Calculated properties

L12 MgAg3 (space group Pm-3m), (111) surface, 9.4 Å film / DFT (LDA) (remark: doubtful) / DOS near E_F (about ±0.2 eV) 0.338 states/eV per atom